Computed values

At the hybrid DFT (HSE06) level, Zn on Si's site in diamond cubic Si (Fd-3m) (neutral, 2 unpaired electrons) (remark: rough, as its electronic state depends on the k-points) shows a minimum principal value of the onsite force-constant tensor Φii of the zinc atom of 4.8 eV/Å², an intermediate principal on-site spring constant k_mid of zinc of 4.8 eV/Å² and a largest eigenvalue of the on-site force-constant matrix of Zn of 9.7 eV/Å².

At the hybrid DFT (HSE06) level, Zn(Ge) in Ge-I (q = -2) shows a Zn self-force constant (same in all directions) of 8.7 eV/Å².

According to DFT (PBEsol), Zn(Ga) in zinc-blende GaSb (F-43m) (q = -1) (remark: the host's gap nearly or wholly closes in this functional) has a Zn self-force constant (same in all directions) of 6.2 eV/Å².

According to hybrid DFT (HSE06), Zn(C) in 4H-SiC (4H host, spin-1/2 defect on the hexagonal carbon lattice site, net charge -1) (remark: rough, as its electronic state depends on the k-points) has a minimum principal value of the onsite force-constant tensor Φii of the zinc atom of 15.9 eV/Å², an intermediate principal on-site spring constant k_mid of zinc of 22.8 eV/Å² and a largest eigenvalue of the on-site force-constant matrix of Zn of 23.8 eV/Å².

According to DFT (PBEsol), B4 ZnO has a minimum principal value of the onsite force-constant tensor Φii of the zinc atom of 10.4 eV/Å², an intermediate principal on-site spring constant k_mid of zinc of 10.9 eV/Å² and a largest eigenvalue of the on-site force-constant matrix of Zn of 10.9 eV/Å².

According to DFT (r2SCAN), Zn on Ga's site in zinc-blende GaP (F-43m) (charge -1) has a Zn self-force constant (same in all directions) of 7.8 eV/Å².

According to DFT (PBEsol), ZnTe (F-43m) has a Zn self-force constant (same in all directions) of 5.5 eV/Å².

At the DFT (r2SCAN) level, a Zn substitutional on B in cubic boron nitride (F4̄3m, cubic) (q = +1, 2 unpaired spins) (remark: rough, as its spin state depends on the k-points; sensitive to a small gap between the defect's levels) shows a minimum principal value of the onsite force-constant tensor Φii of the zinc atom of 24.2 eV/Å², an intermediate principal on-site spring constant k_mid of zinc of 24.2 eV/Å² and a largest eigenvalue of the on-site force-constant matrix of Zn of 32.7 eV/Å².